Relaxed structures from a DFT study of O3 adsorbed on Rh(111) precovered with 1.9 (MeCp) per nm²

They can include metastable forms and reference structures, such as a clean host or a free molecule. Learned potentials proposed many of the starting structures, and made any amorphous part.

A slab (C18H21O3Rh100), relaxed in rev-vdW-DF2 with the first 50 atoms held:
142
Lattice="13.4753 0 0 -6.7377 11.67 0 0 0 25" pbc="T T F"
Rh 0 1.556 6
Rh 2.695 1.556 6
Rh 5.39 1.556 6
Rh 8.085 1.556 6
Rh 10.78 1.556 6
Rh -1.347 3.89 6
Rh 1.348 3.89 6
Rh 4.043 3.89 6
Rh 6.738 3.89 6
Rh 9.433 3.89 6
Rh -2.695 6.224 6
Rh 0 6.224 6
Rh 2.695 6.224 6
Rh 5.39 6.224 6
Rh 8.085 6.224 6
Rh -4.043 8.558 6
Rh -1.347 8.558 6
Rh 1.348 8.558 6
Rh 4.043 8.558 6
Rh 6.738 8.558 6
Rh -5.39 10.892 6
Rh -2.695 10.892 6
Rh 0 10.892 6
Rh 2.695 10.892 6
Rh 5.39 10.892 6
Rh 1.348 0.778 8.2
Rh 4.043 0.778 8.2
Rh 6.738 0.778 8.2
Rh 9.433 0.778 8.2
Rh 12.128 0.778 8.2
Rh 0 3.112 8.2
Rh 2.695 3.112 8.2
Rh 5.39 3.112 8.2
Rh 8.085 3.112 8.2
Rh 10.78 3.112 8.2
Rh -1.347 5.446 8.2
Rh 1.348 5.446 8.2
Rh 4.043 5.446 8.2
Rh 6.738 5.446 8.2
Rh 9.433 5.446 8.2
Rh -2.695 7.78 8.2
Rh 0 7.78 8.2
Rh 2.695 7.78 8.2
Rh 5.39 7.78 8.2
Rh 8.085 7.78 8.2
Rh -4.043 10.114 8.2
Rh -1.347 10.114 8.2
Rh 1.348 10.114 8.2
Rh 4.043 10.114 8.2
Rh 6.738 10.114 8.2
Rh -1.355 7.003 10.312
Rh 2.695 0 10.367
Rh 8.094 0.002 10.38
Rh 1.357 2.349 10.381
Rh 4.04 2.329 10.356
Rh 6.729 2.34 10.379
Rh 9.43 2.344 10.361
Rh -1.347 2.353 10.377
Rh -2.683 4.665 10.411
Rh 0 4.683 10.361
Rh 2.678 4.665 10.388
Rh 5.404 4.655 10.377
Rh 8.089 4.67 10.373
Rh 1.346 7.013 10.371
Rh 4.05 7.004 10.381
Rh 6.754 6.992 10.368
Rh 9.428 6.998 10.399
Rh -5.388 9.349 10.37
Rh -2.694 9.349 10.397
Rh 0 9.333 10.369
Rh 2.699 9.336 10.36
Rh 5.378 9.32 10.369
Rh -1.352 11.659 10.384
Rh 4.026 11.664 10.376
Rh 6.741 11.661 10.363
Rh -0.035 1.506 12.483
Rh 8.082 1.54 12.512
Rh 10.762 1.549 12.516
Rh 5.4 1.568 12.514
Rh 4.041 3.885 12.514
Rh 2.695 6.195 12.509
Rh 5.382 6.232 12.504
Rh 6.731 8.549 12.51
Rh -4.075 8.562 12.506
Rh -0.019 10.901 12.517
Rh 5.399 10.883 12.495
Rh 2.702 1.563 12.559
Rh -1.324 3.829 12.639
Rh 1.326 3.885 12.641
Rh 9.44 3.889 12.579
Rh -2.674 6.241 12.56
Rh 0.023 6.248 12.554
Rh -1.342 8.579 12.571
Rh 1.372 8.571 12.556
Rh 6.723 3.874 12.728
Rh 8.085 6.231 12.718
Rh 4.053 8.55 12.714
Rh -5.404 10.885 12.705
Rh -2.687 10.89 12.744
Rh 2.692 10.91 12.731
O -1.315 7.011 13.828
O -0.699 3.74 14.5
O 0.698 3.841 14.51
C 2.643 1.123 14.613
C 9.039 4.187 14.632
C 1.778 8.773 14.615
C 1.474 0.222 14.672
C 3.829 0.253 14.712
C 7.718 3.537 14.7
C 8.774 5.642 14.708
C 3.152 8.233 14.693
C 1.916 10.238 14.702
C 6.677 4.532 14.79
C 7.354 5.854 14.755
C 4.081 9.329 14.751
C -4.8 10.531 14.75
C -3.314 10.544 14.812
C 3.308 10.6 14.793
H 0.501 0.566 15.029
H 4.79 0.617 15.084
H 2.606 2.096 15.113
H 7.59 2.511 15.056
H 9.517 6.342 15.092
H 3.358 7.228 15.066
H 0.948 8.256 15.111
H 1.109 10.879 15.066
H 11.546 0.45 15.188
H 9.902 3.759 15.154
H 4.595 5.005 15.183
H 6.879 6.745 15.172
H 5.084 9.264 15.179
H -5.372 9.71 15.188
H -2.823 8.487 15.307
H 9.87 0.983 15.443
H 5.027 3.3 15.445
C 10.554 0.128 15.547
C 5.391 4.333 15.546
H -1.482 9.628 15.508
C -2.57 9.512 15.613
H 5.551 4.54 16.62
H 3.905 11.556 16.622
H -2.831 9.626 16.682

A slab (C18H21O3Rh100), relaxed in rev-vdW-DF2 with the first 50 atoms held:
142
Lattice="13.4753 0 0 -6.7377 11.67 0 0 0 25" pbc="T T F"
Rh 0 1.556 6
Rh 2.695 1.556 6
Rh 5.39 1.556 6
Rh 8.085 1.556 6
Rh 10.78 1.556 6
Rh -1.347 3.89 6
Rh 1.348 3.89 6
Rh 4.043 3.89 6
Rh 6.738 3.89 6
Rh 9.433 3.89 6
Rh -2.695 6.224 6
Rh 0 6.224 6
Rh 2.695 6.224 6
Rh 5.39 6.224 6
Rh 8.085 6.224 6
Rh -4.043 8.558 6
Rh -1.347 8.558 6
Rh 1.348 8.558 6
Rh 4.043 8.558 6
Rh 6.738 8.558 6
Rh -5.39 10.892 6
Rh -2.695 10.892 6
Rh 0 10.892 6
Rh 2.695 10.892 6
Rh 5.39 10.892 6
Rh 1.348 0.778 8.2
Rh 4.043 0.778 8.2
Rh 6.738 0.778 8.2
Rh 9.433 0.778 8.2
Rh 12.128 0.778 8.2
Rh 0 3.112 8.2
Rh 2.695 3.112 8.2
Rh 5.39 3.112 8.2
Rh 8.085 3.112 8.2
Rh 10.78 3.112 8.2
Rh -1.347 5.446 8.2
Rh 1.348 5.446 8.2
Rh 4.043 5.446 8.2
Rh 6.738 5.446 8.2
Rh 9.433 5.446 8.2
Rh -2.695 7.78 8.2
Rh 0 7.78 8.2
Rh 2.695 7.78 8.2
Rh 5.39 7.78 8.2
Rh 8.085 7.78 8.2
Rh -4.043 10.114 8.2
Rh -1.347 10.114 8.2
Rh 1.348 10.114 8.2
Rh 4.043 10.114 8.2
Rh 6.738 10.114 8.2
Rh -1.347 6.998 10.32
Rh 0.013 0.028 10.407
Rh 2.696 0.002 10.377
Rh 8.078 0.015 10.38
Rh 10.782 0.006 10.36
Rh 1.368 2.337 10.378
Rh 4.037 2.338 10.374
Rh 6.74 2.323 10.373
Rh 9.428 2.336 10.377
Rh 12.123 2.329 10.357
Rh -2.686 4.656 10.427
Rh 0.003 4.673 10.358
Rh 2.688 4.675 10.384
Rh 5.393 4.673 10.378
Rh 8.098 4.659 10.36
Rh -4.035 7 10.361
Rh 1.354 6.991 10.381
Rh 4.046 6.998 10.374
Rh 6.724 6.989 10.38
Rh -5.394 9.348 10.362
Rh -2.69 9.347 10.385
Rh 0.002 9.331 10.362
Rh 2.702 9.334 10.353
Rh 5.386 9.339 10.362
Rh -1.361 11.664 10.363
Rh 5.398 1.555 12.497
Rh -1.352 3.84 12.542
Rh 4.048 3.878 12.501
Rh 6.72 3.897 12.504
Rh 8.096 6.226 12.508
Rh -4.08 8.543 12.497
Rh 1.353 8.588 12.494
Rh 6.745 8.573 12.502
Rh -0.015 10.864 12.511
Rh 2.693 10.867 12.499
Rh 5.379 10.888 12.523
Rh 10.735 1.525 12.606
Rh -0.053 1.566 12.576
Rh 1.351 3.912 12.561
Rh -2.723 6.229 12.601
Rh -0.002 6.229 12.569
Rh -1.338 8.566 12.587
Rh 4.054 8.576 12.618
Rh -5.404 10.883 12.617
Rh 2.706 1.546 12.679
Rh 8.056 1.524 12.73
Rh 9.421 3.902 12.697
Rh 2.678 6.231 12.674
Rh 5.406 6.234 12.733
Rh -2.692 10.861 12.715
O -1.355 6.99 13.834
O -0.46 2.946 14.223
O 0.746 3.692 14.45
C 10.213 1.865 14.644
C 4.042 7.975 14.647
C 2.062 0.964 14.69
C 3.466 1.263 14.713
C 7.891 2.334 14.744
C 10.021 3.333 14.703
C 8.615 3.619 14.727
C 3.231 5.744 14.717
C 4.706 5.703 14.743
C 2.834 7.125 14.682
C -4.856 11.17 14.651
C -2.54 11.652 14.741
C 8.858 1.266 14.757
C 5.207 7.054 14.758
C -3.498 10.576 14.758
H 1.864 7.487 15.03
H -3.895 8.452 15.005
H 2.576 10.835 15.03
H 1.3 1.651 15.052
H 3.889 2.191 15.103
H 10.792 4.006 15.079
H 8.181 4.542 15.113
H 2.605 4.935 15.099
H 6.834 8.447 15.071
H -1.53 11.56 15.145
H 11.047 1.412 15.194
H 6.88 2.24 15.15
H 5.256 4.853 15.155
H 4.062 8.911 15.219
H -5.679 10.717 15.218
H 7.263 6.749 15.384
H -2.232 8.937 15.408
C -3.281 9.26 15.447
H 0.88 11.26 15.363
C 1.916 11.618 15.449
C 6.455 7.489 15.472
H 8.905 0.055 16.521
H 6.232 7.642 16.545
H -3.586 9.356 16.506

A slab (C18H21O3Rh100), relaxed in rev-vdW-DF2 with the first 50 atoms held:
142
Lattice="13.4753 0 0 -6.7377 11.67 0 0 0 25" pbc="T T F"
Rh 0 1.556 6
Rh 2.695 1.556 6
Rh 5.39 1.556 6
Rh 8.085 1.556 6
Rh 10.78 1.556 6
Rh -1.347 3.89 6
Rh 1.348 3.89 6
Rh 4.043 3.89 6
Rh 6.738 3.89 6
Rh 9.433 3.89 6
Rh -2.695 6.224 6
Rh 0 6.224 6
Rh 2.695 6.224 6
Rh 5.39 6.224 6
Rh 8.085 6.224 6
Rh -4.043 8.558 6
Rh -1.347 8.558 6
Rh 1.348 8.558 6
Rh 4.043 8.558 6
Rh 6.738 8.558 6
Rh -5.39 10.892 6
Rh -2.695 10.892 6
Rh 0 10.892 6
Rh 2.695 10.892 6
Rh 5.39 10.892 6
Rh 1.348 0.778 8.2
Rh 4.043 0.778 8.2
Rh 6.738 0.778 8.2
Rh 9.433 0.778 8.2
Rh 12.128 0.778 8.2
Rh 0 3.112 8.2
Rh 2.695 3.112 8.2
Rh 5.39 3.112 8.2
Rh 8.085 3.112 8.2
Rh 10.78 3.112 8.2
Rh -1.347 5.446 8.2
Rh 1.348 5.446 8.2
Rh 4.043 5.446 8.2
Rh 6.738 5.446 8.2
Rh 9.433 5.446 8.2
Rh -2.695 7.78 8.2
Rh 0 7.78 8.2
Rh 2.695 7.78 8.2
Rh 5.39 7.78 8.2
Rh 8.085 7.78 8.2
Rh -4.043 10.114 8.2
Rh -1.347 10.114 8.2
Rh 1.348 10.114 8.2
Rh 4.043 10.114 8.2
Rh 6.738 10.114 8.2
Rh 0.007 0.017 10.39
Rh 10.779 0.005 10.362
Rh -1.346 2.335 10.375
Rh 1.334 2.33 10.369
Rh 6.737 2.343 10.364
Rh 9.438 2.33 10.361
Rh 4.037 2.352 10.385
Rh -2.684 4.668 10.367
Rh -0.006 4.671 10.378
Rh 2.699 4.658 10.377
Rh 5.389 4.669 10.373
Rh 8.084 4.672 10.365
Rh -4.05 7.016 10.375
Rh -1.346 7.016 10.363
Rh 1.353 7.007 10.378
Rh 4.054 6.993 10.362
Rh 6.729 7.013 10.392
Rh -5.391 9.336 10.354
Rh -2.696 9.325 10.389
Rh 0.004 9.335 10.373
Rh 2.683 9.324 10.38
Rh 5.402 9.337 10.374
Rh -4.041 11.667 10.366
Rh -1.341 11.668 10.358
Rh 1.342 11.668 10.362
Rh 2.683 1.542 12.519
Rh 5.392 1.531 12.505
Rh 8.086 1.56 12.517
Rh 1.362 3.887 12.506
Rh 9.412 3.901 12.506
Rh -2.7 6.219 12.504
Rh 0.003 6.218 12.501
Rh 2.683 6.23 12.503
Rh 8.106 6.221 12.502
Rh 4.037 8.562 12.505
Rh -5.382 10.881 12.543
Rh -2.706 10.919 12.5
Rh 2.709 10.914 12.504
Rh 5.377 10.885 12.504
Rh 10.764 1.554 12.612
Rh 6.747 3.871 12.604
Rh -4.015 8.548 12.584
Rh 6.697 8.573 12.595
Rh 0.016 10.913 12.615
Rh -1.353 3.917 12.676
Rh 4.037 3.867 12.743
Rh 5.386 6.221 12.662
Rh -1.343 8.562 12.664
Rh 1.368 8.566 12.734
Rh -0.007 1.545 12.753
C 11.233 1.929 14.639
C 6.245 4.174 14.638
O -4.222 8.688 14.564
O 6.915 8.725 14.565
C 0.024 10.311 14.645
C 11.4 3.398 14.669
C -0.67 3.708 14.712
C 6.118 5.645 14.664
C 4.724 5.992 14.712
C 0.671 8.035 14.743
C -0.805 8.089 14.71
C -1.191 9.473 14.672
C 12.595 1.351 14.779
C 0.071 2.432 14.756
C 4.866 3.628 14.761
C 3.947 4.737 14.752
C 1.181 9.382 14.759
O -5.363 9.5 14.838
H 5.236 1.512 15.049
H 10.613 4.071 15.019
H 6.914 6.317 14.993
H -2.167 9.831 15.003
H -0.253 4.638 15.102
H 4.344 6.935 15.109
H -1.438 7.291 15.103
H 2.823 10.762 15.063
H 5.527 10.886 15.064
H 10.409 1.476 15.205
H 1.071 2.354 15.189
H 7.058 3.691 15.195
H 2.939 4.689 15.172
H 1.214 7.182 15.157
H 0.048 11.251 15.211
H 3.565 2.011 15.396
H 3.239 9.061 15.378
C 12.806 0.065 15.519
C 4.616 2.326 15.468
C 2.436 9.808 15.467
H -6.347 11.461 15.569
H 4.882 2.429 16.537
H 2.219 9.965 16.541
H 12.422 0.178 16.551

A slab (C18H21O3Rh100), relaxed in rev-vdW-DF2 with the first 50 atoms held:
142
Lattice="13.4753 0 0 -6.7377 11.67 0 0 0 25" pbc="T T F"
Rh 0 1.556 6
Rh 2.695 1.556 6
Rh 5.39 1.556 6
Rh 8.085 1.556 6
Rh 10.78 1.556 6
Rh -1.347 3.89 6
Rh 1.348 3.89 6
Rh 4.043 3.89 6
Rh 6.738 3.89 6
Rh 9.433 3.89 6
Rh -2.695 6.224 6
Rh 0 6.224 6
Rh 2.695 6.224 6
Rh 5.39 6.224 6
Rh 8.085 6.224 6
Rh -4.043 8.558 6
Rh -1.347 8.558 6
Rh 1.348 8.558 6
Rh 4.043 8.558 6
Rh 6.738 8.558 6
Rh -5.39 10.892 6
Rh -2.695 10.892 6
Rh 0 10.892 6
Rh 2.695 10.892 6
Rh 5.39 10.892 6
Rh 1.348 0.778 8.2
Rh 4.043 0.778 8.2
Rh 6.738 0.778 8.2
Rh 9.433 0.778 8.2
Rh 12.128 0.778 8.2
Rh 0 3.112 8.2
Rh 2.695 3.112 8.2
Rh 5.39 3.112 8.2
Rh 8.085 3.112 8.2
Rh 10.78 3.112 8.2
Rh -1.347 5.446 8.2
Rh 1.348 5.446 8.2
Rh 4.043 5.446 8.2
Rh 6.738 5.446 8.2
Rh 9.433 5.446 8.2
Rh -2.695 7.78 8.2
Rh 0 7.78 8.2
Rh 2.695 7.78 8.2
Rh 5.39 7.78 8.2
Rh 8.085 7.78 8.2
Rh -4.043 10.114 8.2
Rh -1.347 10.114 8.2
Rh 1.348 10.114 8.2
Rh 4.043 10.114 8.2
Rh 6.738 10.114 8.2
Rh -1.354 7.003 10.312
Rh 2.695 0 10.367
Rh 8.094 0.002 10.38
Rh 1.357 2.349 10.381
Rh 4.04 2.329 10.356
Rh 6.729 2.34 10.379
Rh 9.43 2.344 10.361
Rh -1.347 2.353 10.377
Rh -2.682 4.665 10.412
Rh 0 4.683 10.36
Rh 2.678 4.665 10.388
Rh 5.404 4.654 10.377
Rh 8.09 4.67 10.373
Rh 1.346 7.013 10.371
Rh 4.05 7.004 10.381
Rh 6.754 6.991 10.367
Rh 9.428 6.998 10.399
Rh -5.388 9.349 10.37
Rh -2.694 9.349 10.397
Rh 0 9.333 10.37
Rh 2.699 9.336 10.36
Rh 5.378 9.32 10.368
Rh -1.352 11.658 10.384
Rh 4.026 11.664 10.376
Rh 6.74 11.66 10.363
Rh -0.035 1.505 12.483
Rh 8.082 1.54 12.512
Rh 10.762 1.548 12.516
Rh 5.4 1.568 12.513
Rh 4.041 3.884 12.514
Rh 2.695 6.195 12.509
Rh 5.382 6.231 12.504
Rh 6.731 8.549 12.51
Rh -4.075 8.562 12.505
Rh -0.019 10.901 12.517
Rh 5.398 10.883 12.495
Rh 2.702 1.563 12.558
Rh -1.325 3.828 12.638
Rh 1.326 3.885 12.642
Rh 9.44 3.889 12.578
Rh -2.673 6.241 12.561
Rh 0.023 6.248 12.555
Rh -1.341 8.579 12.572
Rh 1.373 8.571 12.557
Rh 6.724 3.874 12.728
Rh 8.085 6.231 12.718
Rh 4.053 8.55 12.714
Rh -5.405 10.885 12.704
Rh -2.688 10.89 12.746
Rh 2.692 10.91 12.731
O -1.315 7.011 13.829
O -0.699 3.731 14.498
O 0.697 3.839 14.51
C 2.645 1.123 14.613
C 9.042 4.189 14.632
C 1.782 8.77 14.616
C 1.472 0.227 14.67
C 3.827 0.248 14.713
C 7.723 3.536 14.7
C 8.774 5.644 14.709
C 3.158 8.233 14.694
C 1.917 10.235 14.702
C -4.808 10.535 14.75
C 6.679 4.529 14.79
C 7.353 5.852 14.755
C 4.084 9.331 14.751
C -3.323 10.541 14.814
C 3.309 10.6 14.793
H 0.5 0.576 15.025
H 4.789 0.607 15.088
H 2.612 2.096 15.113
H 7.597 2.51 15.055
H 9.515 6.346 15.093
H 3.366 7.229 15.067
H 0.954 8.251 15.111
H 1.108 10.875 15.066
H 11.546 0.449 15.193
H 9.907 3.763 15.153
H 4.597 4.997 15.187
H 6.876 6.742 15.172
H 5.087 9.269 15.178
H -5.385 9.716 15.188
H -2.846 8.48 15.309
H 9.87 0.985 15.439
H 5.032 3.292 15.444
C 10.552 0.13 15.547
C 5.394 4.325 15.547
H -1.497 9.611 15.51
C -2.586 9.504 15.615
H 5.555 4.53 16.622
H 3.898 11.558 16.623
H -2.845 9.619 16.684

A slab (C18H21O3Rh100), relaxed in rev-vdW-DF2 with the first 50 atoms held:
142
Lattice="13.4753 0 0 -6.7377 11.67 0 0 0 27.5" pbc="T T F"
Rh 0 1.556 6
Rh 2.695 1.556 6
Rh 5.39 1.556 6
Rh 8.085 1.556 6
Rh 10.78 1.556 6
Rh -1.347 3.89 6
Rh 1.348 3.89 6
Rh 4.043 3.89 6
Rh 6.738 3.89 6
Rh 9.433 3.89 6
Rh -2.695 6.224 6
Rh 0 6.224 6
Rh 2.695 6.224 6
Rh 5.39 6.224 6
Rh 8.085 6.224 6
Rh -4.043 8.558 6
Rh -1.347 8.558 6
Rh 1.348 8.558 6
Rh 4.043 8.558 6
Rh 6.738 8.558 6
Rh -5.39 10.892 6
Rh -2.695 10.892 6
Rh 0 10.892 6
Rh 2.695 10.892 6
Rh 5.39 10.892 6
Rh 1.348 0.778 8.2
Rh 4.043 0.778 8.2
Rh 6.738 0.778 8.2
Rh 9.433 0.778 8.2
Rh 12.128 0.778 8.2
Rh 0 3.112 8.2
Rh 2.695 3.112 8.2
Rh 5.39 3.112 8.2
Rh 8.085 3.112 8.2
Rh 10.78 3.112 8.2
Rh -1.347 5.446 8.2
Rh 1.348 5.446 8.2
Rh 4.043 5.446 8.2
Rh 6.738 5.446 8.2
Rh 9.433 5.446 8.2
Rh -2.695 7.78 8.2
Rh 0 7.78 8.2
Rh 2.695 7.78 8.2
Rh 5.39 7.78 8.2
Rh 8.085 7.78 8.2
Rh -4.043 10.114 8.2
Rh -1.347 10.114 8.2
Rh 1.348 10.114 8.2
Rh 4.043 10.114 8.2
Rh 6.738 10.114 8.2
Rh 0 0.022 10.374
Rh 2.703 0.002 10.354
Rh 5.4 0.001 10.364
Rh 10.776 0.008 10.369
Rh -1.347 2.336 10.377
Rh 1.336 2.332 10.367
Rh 6.738 2.341 10.368
Rh 9.438 2.33 10.364
Rh 4.039 2.352 10.383
Rh -2.681 4.664 10.373
Rh -0.007 4.671 10.38
Rh 2.698 4.658 10.378
Rh 5.388 4.666 10.376
Rh 8.084 4.659 10.371
Rh -1.344 7.014 10.367
Rh 1.352 7.007 10.38
Rh 4.051 6.992 10.363
Rh 6.725 6.992 10.37
Rh 9.43 6.995 10.354
Rh -5.39 9.337 10.352
Rh -2.68 9.328 10.368
Rh 0.004 9.334 10.375
Rh 2.681 9.324 10.382
Rh 5.386 9.341 10.351
Rh 1.343 11.666 10.368
Rh 2.685 1.536 12.515
Rh 5.389 1.531 12.508
Rh 8.087 1.559 12.522
Rh 1.363 3.888 12.507
Rh 9.416 3.901 12.511
Rh -2.712 6.234 12.515
Rh -0.001 6.216 12.506
Rh 2.688 6.233 12.504
Rh 8.108 6.247 12.509
Rh -4.057 8.556 12.518
Rh 4.059 8.563 12.509
Rh 6.744 8.573 12.519
Rh -5.38 10.885 12.518
Rh -2.722 10.899 12.504
Rh 2.712 10.906 12.512
Rh 5.396 10.863 12.51
Rh 10.767 1.546 12.616
Rh 6.749 3.88 12.607
Rh 0.006 10.907 12.616
Rh -0.002 1.539 12.726
Rh -1.353 3.908 12.688
Rh 4.041 3.872 12.735
Rh 5.402 6.242 12.684
Rh -1.366 8.558 12.685
Rh 1.364 8.564 12.727
C 6.246 4.188 14.64
C 0 10.311 14.646
C 11.259 1.86 14.651
C 11.422 3.327 14.688
C -0.652 3.643 14.724
C 3.938 4.717 14.749
C 6.095 5.658 14.681
C 4.695 5.984 14.723
C 0.687 8.046 14.745
C -0.789 8.073 14.721
C -1.202 9.451 14.686
C 12.625 1.284 14.765
C 0.095 2.369 14.752
C 4.875 3.622 14.756
C 1.172 9.402 14.759
H 5.267 1.507 15.023
H 6.887 6.317 15.044
H -2.167 9.809 15.05
H 2.804 10.804 15.027
H 5.518 10.826 14.99
H 10.637 3.989 15.06
H -0.238 4.567 15.132
H 4.292 6.914 15.126
H -1.397 7.26 15.121
H 10.454 1.401 15.237
H 1.098 2.293 15.176
H 7.061 3.713 15.2
H 2.932 4.651 15.171
H 1.245 7.204 15.162
H 0.014 11.248 15.216
H 3.594 1.992 15.396
H 3.229 9.111 15.385
H -6.306 11.341 15.429
C 6.112 11.64 15.45
C 4.643 2.313 15.455
C 2.424 9.856 15.452
H 12.51 0.062 16.498
H 4.925 2.409 16.52
H 2.213 10.055 16.519
O 10.111 0.46 17.834
O 11.755 1.881 18.314
O 10.703 1.224 18.722

A slab (C18H21O3Rh100), relaxed in rev-vdW-DF2 with the first 50 atoms held:
142
Lattice="13.4753 0 0 -6.7377 11.67 0 0 0 27.5" pbc="T T F"
Rh 0 1.556 6
Rh 2.695 1.556 6
Rh 5.39 1.556 6
Rh 8.085 1.556 6
Rh 10.78 1.556 6
Rh -1.347 3.89 6
Rh 1.348 3.89 6
Rh 4.043 3.89 6
Rh 6.738 3.89 6
Rh 9.433 3.89 6
Rh -2.695 6.224 6
Rh 0 6.224 6
Rh 2.695 6.224 6
Rh 5.39 6.224 6
Rh 8.085 6.224 6
Rh -4.043 8.558 6
Rh -1.347 8.558 6
Rh 1.348 8.558 6
Rh 4.043 8.558 6
Rh 6.738 8.558 6
Rh -5.39 10.892 6
Rh -2.695 10.892 6
Rh 0 10.892 6
Rh 2.695 10.892 6
Rh 5.39 10.892 6
Rh 1.348 0.778 8.2
Rh 4.043 0.778 8.2
Rh 6.738 0.778 8.2
Rh 9.433 0.778 8.2
Rh 12.128 0.778 8.2
Rh 0 3.112 8.2
Rh 2.695 3.112 8.2
Rh 5.39 3.112 8.2
Rh 8.085 3.112 8.2
Rh 10.78 3.112 8.2
Rh -1.347 5.446 8.2
Rh 1.348 5.446 8.2
Rh 4.043 5.446 8.2
Rh 6.738 5.446 8.2
Rh 9.433 5.446 8.2
Rh -2.695 7.78 8.2
Rh 0 7.78 8.2
Rh 2.695 7.78 8.2
Rh 5.39 7.78 8.2
Rh 8.085 7.78 8.2
Rh -4.043 10.114 8.2
Rh -1.347 10.114 8.2
Rh 1.348 10.114 8.2
Rh 4.043 10.114 8.2
Rh 6.738 10.114 8.2
Rh 0 0.023 10.375
Rh 2.704 0.002 10.355
Rh 5.4 0.001 10.365
Rh 10.776 0.008 10.368
Rh -1.347 2.337 10.377
Rh 1.336 2.332 10.367
Rh 6.738 2.341 10.368
Rh 9.439 2.33 10.366
Rh 4.039 2.352 10.384
Rh -2.681 4.664 10.374
Rh -0.006 4.672 10.381
Rh 2.698 4.658 10.379
Rh 5.387 4.667 10.378
Rh 8.083 4.659 10.371
Rh -1.344 7.013 10.367
Rh 1.353 7.006 10.381
Rh 4.051 6.992 10.365
Rh 6.723 6.992 10.371
Rh 9.429 6.994 10.355
Rh -5.39 9.337 10.353
Rh -2.68 9.328 10.367
Rh 0.004 9.333 10.377
Rh 2.68 9.324 10.384
Rh 5.385 9.34 10.351
Rh 1.343 11.666 10.368
Rh 2.688 1.535 12.516
Rh 5.39 1.53 12.509
Rh 8.088 1.559 12.524
Rh 1.363 3.888 12.509
Rh 9.415 3.901 12.512
Rh -2.713 6.233 12.516
Rh 0 6.218 12.508
Rh 2.689 6.232 12.509
Rh 8.106 6.246 12.511
Rh -4.058 8.556 12.519
Rh 4.058 8.564 12.512
Rh 6.742 8.573 12.52
Rh -5.38 10.884 12.518
Rh -2.722 10.898 12.506
Rh 2.712 10.906 12.512
Rh 5.394 10.863 12.506
Rh 10.77 1.547 12.618
Rh 6.747 3.879 12.61
Rh 0.009 10.906 12.62
Rh 0.001 1.538 12.727
Rh -1.352 3.911 12.691
Rh 4.039 3.872 12.736
Rh 5.401 6.242 12.688
Rh -1.368 8.558 12.682
Rh 1.364 8.561 12.733
C 11.289 1.867 14.647
C 6.234 4.19 14.642
C 0.001 10.294 14.647
C 0.122 2.39 14.745
C 11.444 3.337 14.689
C -0.63 3.661 14.725
C 6.085 5.66 14.686
C 4.686 5.988 14.731
C -0.809 8.064 14.719
C -1.208 9.445 14.684
C 12.659 1.297 14.759
C 4.861 3.628 14.76
C 3.926 4.724 14.756
C 0.667 8.02 14.751
C 1.164 9.372 14.764
H 5.253 1.514 15.045
H -2.171 9.813 15.044
H 5.546 10.844 15.033
H 10.655 3.996 15.058
H -0.215 4.581 15.141
H 6.877 6.317 15.052
H -1.426 7.256 15.115
H 2.813 10.746 15.06
H 10.475 1.4 15.216
H 1.128 2.321 15.164
H 7.048 3.714 15.204
H 2.929 4.668 15.199
H 4.281 6.909 15.15
H 1.211 7.18 15.189
H 0.02 11.231 15.219
H 3.575 2.001 15.396
H 3.205 9.041 15.417
H -6.26 11.351 15.398
C 4.624 2.323 15.464
C 2.414 9.802 15.477
C 6.162 11.659 15.458
H 12.621 0.087 16.524
H 4.89 2.431 16.532
H 2.184 9.978 16.545
O 1.918 5.86 17.322
O 1.952 5.812 18.643
O 3.039 6.226 19.211
